First-principles data

CaHfIr$_{2}$Al (I-4m2) was studied in DFT (r2SCAN), where its reflectance (450 nm) equals 47 %, its reflectance (550 nm) equals 43 %, its reflectance (633 nm) equals 48 % and its reflectance (650 nm) equals 49 %.